Calculated properties

triclinic C14H16N4O4Sn (P-1) was studied in r2SCAN+rVV10, where its electrons per atom (filled shells, Sn 5p) equals 1.1, its band centre from the valence band top (filled shells, Sn 5p) equals -4.00 eV, its electrons per atom (filled shells, C 2p) equals 3.0, its band centre from the valence band top (filled shells, C 2p) equals -4.56 eV, its electrons per atom (filled shells, O 2p) equals 4.5 and its band centre from the valence band top (filled shells, O 2p) equals -3.85 eV. Within r2SCAN meta-GGA, orthorhombic LaZn2AsN (Cmcm) is found to have an electrons per atom (filled shells, As 4s) of 1.7, a band centre from the Fermi level (filled shells, As 4s) of -12.00 eV, an electrons per atom (filled shells, As 4p) of 4.2, a band centre from the Fermi level (filled shells, As 4p) of -4.22 eV, an electrons per atom (filled shells, N 2p) of 4.4 and a band centre from the Fermi level (filled shells, N 2p) of -3.56 eV. Within r2SCAN meta-GGA, tetragonal La2PtCuAs2O2 (P-4m2) is found to have an electrons per atom (filled shells, La 5d) of 1.4, a band centre from the Fermi level (filled shells, La 5d) of -4.10 eV, an electrons per atom (filled shells, La 4f) of 0.2, a band centre from the Fermi level (filled shells, La 4f) of -3.14 eV, an electrons per atom (filled shells, Pt 5d) of 8.9 and a band centre from the Fermi level (filled shells, Pt 5d) of -4.02 eV. Within r2SCAN meta-GGA, tetragonal LaGdV2O8 (I-4m2) is found to have an electrons per atom (filled shells, La 5d) of 1.1, a band centre from the valence band top (filled shells, La 5d) of -2.41 eV, an electrons per atom (filled shells, La 4f) of 0.2, a band centre from the valence band top (filled shells, La 4f) of -1.45 eV, an electrons per atom (filled shells, Gd 5d) of 1.1 and a band centre from the valence band top (filled shells, Gd 5d) of -2.41 eV. Within r2SCAN+rVV10, KTlB2Br8 (R-3) is found to have an electrons per atom (filled shells, Br 4p) of 5.2 and a band centre from the valence band top (filled shells, Br 4p) of -1.61 eV. tetragonal AgAu2GaTe4 (I-42m) was studied in r2SCAN+rVV10, where its electrons per atom (filled shells, Ga 4p) equals 1.9, its electrons per atom (filled shells, Te 5s) equals 1.8, its band centre from the Fermi level (filled shells, Te 5s) equals -11.54 eV, its electrons per atom (filled shells, Te 5p) equals 4.4 and its band centre from the Fermi level (filled shells, Te 5p) equals -3.00 eV. BaPd5Al2 (Immm) was studied in r2SCAN meta-GGA, where its electrons per atom (filled shells, Ba 5p) equals 5.9, its band centre from the Fermi level (filled shells, Ba 5p) equals -13.53 eV, its electrons per atom (filled shells, Pd 4d) equals 9.4, its band centre from the Fermi level (filled shells, Pd 4d) equals -3.20 eV, its electrons per atom (filled shells, Al 3p) equals 2.0 and its band centre from the Fermi level (filled shells, Al 3p) equals -3.57 eV. Within r2SCAN+rVV10, monoclinic BaInN (C2/m) is found to have an electrons per atom (filled shells, Ba 5p) of 6.0, a band centre from the Fermi level (filled shells, Ba 5p) of -13.99 eV, an electrons per atom (filled shells, In 5s) of 1.1, a band centre from the Fermi level (filled shells, In 5s) of -5.84 eV, an electrons per atom (filled shells, In 5p) of 2.5 and a band centre from the Fermi level (filled shells, In 5p) of -1.86 eV. LaCo2BP (I4mm) was studied in r2SCAN meta-GGA, where its electrons per atom (filled shells, B 2p) equals 2.5, its band centre from the Fermi level (filled shells, B 2p) equals -3.53 eV, its electrons per atom (filled shells, P 3p) equals 3.6 and its band centre from the Fermi level (filled shells, P 3p) equals -4.55 eV. trigonal RbCeCu2P2 (P-3m1) was studied in r2SCAN meta-GGA, where its electrons per atom (filled shells, Rb 4p) equals 6.0, its band centre from the Fermi level (filled shells, Rb 4p) equals -12.53 eV, its electrons per atom (filled shells, Ce 5d) equals 2.2, its electrons per atom (filled shells, Ce 4f) equals 1.1, its band centre from the Fermi level (filled shells, Ce 4f) equals -0.40 eV and its electrons per atom (filled shells, Cu 3d) equals 9.7. monoclinic CsRuH2Cl8 (C2/m) was studied in r2SCAN+rVV10, where its electrons per atom (filled shells, Cs 5p) equals 6.0, its band centre from the valence band top (filled shells, Cs 5p) equals -6.26 eV, its electrons per atom (filled shells, Ru 4d) equals 6.0, its band centre from the valence band top (filled shells, Ru 4d) equals -3.69 eV, its electrons per atom (filled shells, H 1s) equals 0.4 and its band centre from the valence band top (filled shells, H 1s) equals -5.36 eV. Within r2SCAN meta-GGA, monoclinic Ba4RhPd (P2_1/c) is found to have an electrons per atom (filled shells, Ba 5p) of 6.0, a band centre from the Fermi level (filled shells, Ba 5p) of -13.92 eV, an electrons per atom (filled shells, Rh 4d) of 9.1, a band centre from the Fermi level (filled shells, Rh 4d) of -1.54 eV, an electrons per atom (filled shells, Pd 4d) of 9.7 and a band centre from the Fermi level (filled shells, Pd 4d) of -2.66 eV.